Ni3Fe3SbAs2 in P-62m, no. 189 by r2SCAN+rVV10 (remark: not the ground state; doubtful: it includes the strain energy of another functional's geometry) => alloy formation enthalpy from the P-62m parent compounds FeNiAs and FeNiSb 6.635 meV/atom